- VNb2S4 [P2_1/m, no. 11]: DFT-r2SCAN ρ_calc 4.52 g/cm3, signed distance to the hull of all other phases (positive above) 73 meV atom⁻¹, crystal binding energy relative to isolated atoms 5.48 eV atom⁻¹, Fermi-level density of states 0.51 per eV per atom
- Ba4Cu3O6(CO3) [Imm2]: r2SCAN+U ρ_calc 5.97 g/cm3
- Y2CaBaF10 [Cc, no. 9]: r2SCAN+rVV10 ρ_calc 4.76 g/cm3, signed distance to the hull of all other phases (positive above) 18 meV atom⁻¹, crystal binding energy relative to isolated atoms 6.00 eV atom⁻¹
- CuBTe2 [I-42d, no. 122]: r2SCAN+rVV10 ρ_calc 6.40 g/cm3, crystal binding energy relative to isolated atoms 3.76 eV atom⁻¹
- Ti6Mg2Ba2Li6O19 [R-3, no. 148]: r2SCAN+U ρ_calc 4.10 g/cm3, signed distance to the hull of all other phases (positive above) 100 meV atom⁻¹
- SnGeO4 [Cmmm, no. 65]: DFT-r2SCAN ρ_calc 6.62 g/cm3, signed distance to the hull of all other phases (positive above) 51 meV atom⁻¹, crystal binding energy relative to isolated atoms 4.88 eV atom⁻¹
- Zr2Si2AsTe [P4/nmm, no. 129]: DFT-r2SCAN ρ_calc 6.23 g/cm3, signed distance to the hull of all other phases (positive above) 54 meV atom⁻¹, crystal binding energy relative to isolated atoms 5.15 eV atom⁻¹, Fermi-level density of states 0.31 per eV per atom
- Mo3Sc2Si4 [Pnma, no. 62]: DFT-r2SCAN ρ_calc 5.82 g/cm3, signed distance to the hull of all other phases (positive above) -74 meV atom⁻¹, crystal binding energy relative to isolated atoms 5.59 eV atom⁻¹, Fermi-level density of states 0.26 per eV per atom